According to HSE06, pyrite-type SiN₂(0 0 1) (film thickness 11.1 Å) has a surface energy of 2.48 J/m2.

According to LDA, monoclinic ordered GaP₀.₇₅Sb₀.₂₅(0 1 0) (Cm, no. 8) (film thickness 7.9 Å) (remark: doubtful: it includes the strain energy of another functional's geometry) has a surface energy of 0.79 J/m2.

According to r²SCAN, cubic LaScGa₂(1 1 0) (Fm3̄m, no. 225) (film thickness 7.5 Å) has a surface energy of 1.05 J/m2.

At the PET-OMat-S (machine-learned potential) level, the (11-20) surface of NiCu3Al6 (P3m1) (6.1 Å film) shows a surface energy of 1.20 J/m2.

At the HSE06 level, the (001) surface of Y2Pt2In3 (C2/m) (20.3 Å film) (remark: doubtful: it includes the strain energy of another functional's geometry) shows a surface energy of 1.11 J/m2.

According to HISS+SOC, rhombohedral KLaS₂(112̄0) (R3̄m, no. 166) (film thickness 12.7 Å) (remark: doubtful: it includes the strain energy of another functional's geometry) has a surface energy of 0.73 J/m2.

At the PET-MAD-S 1.6 (machine-learned potential) level, hexagonal Ti₄InSnC₂(112̄0) (P6̄m2, no. 187) (film thickness 6.2 Å) shows a surface energy of 2.27 J/m2.

According to PET-MAD-S 1.6 (machine-learned potential), cubic PdBiAs(0 0 1) (P2₁3, no. 198) (film thickness 6.3 Å) has a surface energy of 0.61 J/m2.

At the MS-B86bl level, hexagonal Y₂PTe(112̄0) (P6₃/mmc, no. 194) (film thickness 10.1 Å) (remark: doubtful: it includes the strain energy of another functional's geometry) shows a surface energy of 1.01 J/m2.

According to r2SCAN+D4, rhombohedral ordered Hg₀.₆Zn₀.₄Te(112̄0) (R3m, no. 160) (film thickness 9.0 Å) has a surface energy of 0.25 J/m2.

According to PBEsol, tetragonal ZrNbSb(0 0 1) (I4/mmm, no. 139) (film thickness 14.9 Å) has a surface energy of 1.10 J/m2.

At the MACE-MPA-0 (machine-learned potential) level, cubic BaPdSi(0 0 1) (P2₁3, no. 198) (film thickness 6.6 Å) shows a surface energy of 0.79 J/m2.